When amorphous 29.3Y2O3-49.6SiO2-21.1Al2O3 (mol%) is calculated with r2SCAN+rVV10 (remark: a learned potential made the glass), the ion-clamped dielectric constant is 3.06 and the ε_static is 10.4.